First-principles data

* Gd2Ni2Si5Ge [Amm2]: DFT (r2SCAN) density of states within about 0.2 eV of the Fermi energy 0.266 states/eV per atom, spin polarization P close to the Fermi level 6.75 %, polycrystalline shear modulus in the Voigt-Reuss-Hill approximation 66.75 GPa, VRH Young's modulus 168.4 GPa, largest on-site spin moment 7.074 Bohr magnetons, ν_H 0.261
* LaAlCO [R-3m, No. 166]: rSCAN (remark: doubtful: it includes the strain energy of another functional's geometry) ΔE_f -1.67 eV atom⁻¹
* Ba2Pb3SnS6 [C2, No. 5]: SCAN (remark: doubtful: it includes the strain energy of another functional's geometry) enthalpy of mixing ΔH_mix from the C2/m end members Ba5SnS6 and Pb5SnS6 -2.370 meV/atom
* PbSi3CGe3 [Pmm2, No. 25]: DFT (PBEsol) (remark: without LO-TO splitting) highest-frequency Γ mode without LO–TO splitting 749 cm-1
* HgBeC4N4S4 [I-4, No. 82]: DFT (r2SCAN) wavenumber of the lowest-lying optical phonon at the Brillouin zone centre (negative if imaginary) 34.12 cm-1, relative permittivity ε_r (electronic contribution, averaged over directions) 3.428, static refractive index n(0) averaged over directions 1.851, signed birefringence (n_ε − n_ω) -0.169
* LaFe2Si2 [I4/mmm, No. 139]: hybrid DFT (HSE06) (remark: without LO-TO splitting) highest-frequency Γ mode without LO–TO splitting 443 cm-1
* Sc5YN6 [P2/m, No. 10]: PET-OMAD-S (machine-learned potential) (remark: without LO-TO splitting) highest-frequency Γ mode without LO–TO splitting 657 cm-1
* ScCuSnS3 [Ama2, No. 40]: DFT (PBEsol) isotropic aggregate V_S 2.140 km/s, Θ_D (elastic) 267.9 K